| Formula | Space group | System | Functional | Remark | Result |
|---|---|---|---|---|---|
| Ga1 Mo3 Sn1 Zr3 | R3, rhombohedral | +2.25% uniaxial strain along [1-100], other dimensions held | PBEsol | - | density of states within about 0.2 eV of the Fermi level 1.079 states/eV per atom; energy relative to the unstrained cell 5.132 meV/atom; uniaxial stress, positive in tension 4.601 GPa |
| Mo1 S4 Ti1 | P-6m2, hexagonal | -1.5% uniaxial strain along [1-100] | rev-vdW-DF2 | doubtful | density of states within about 0.2 eV of the Fermi level 0.176 states/eV per atom |
| C1 O1 V8 | P4/mmm, tetragonal | at 6 GPa | PBEsol | - | density of states within about 0.2 eV of the Fermi level 1.255 states/eV per atom |
| B2 AuCd | Pm-3m, cubic | - | r2SCAN | - | density of states within about 0.2 eV of the Fermi level 0.233 states/eV per atom; mean Fermi velocity 15.79 10⁵ m/s |
| TaNb3N4 | P3m1 | - | PBE | - | density of states within about 0.2 eV of the Fermi level 0.279 states/eV per atom |
| cubic Cu2Te | - | at 3 GPa | revTPSS | doubtful | density of states within about 0.2 eV of the Fermi level 0.032 states/eV per atom |
| L12-ordered AgAu3 | - | +1.5% biaxial strain in the (001) plane, other dimensions held | PBE | - | density of states within about 0.2 eV of the Fermi level 0.267 states/eV per atom; mean Fermi velocity 10.05 10⁵ m/s |
| Ti4Si3Ge | P2/m | at 5 GPa | AM05 | - | density of states within about 0.2 eV of the Fermi level 0.569 states/eV per atom |